When LaYSi2O7 in C2/m (C2 order with 67% unlike pairs) is calculated with MGGAC, the conduction-band effective mass is 0.65 m_e.